Zn2AlInN2O2 [Pc]
functional: HSE
remark: doubtful: it includes the strain energy of another functional's geometry
energy of mixing from ZnAlNO and ZnInNO in the Pca21 structure: 31.00 meV/atom